hexagonal Y2O2S | LAK | theoretical lowest direct bandgap 4.066 eV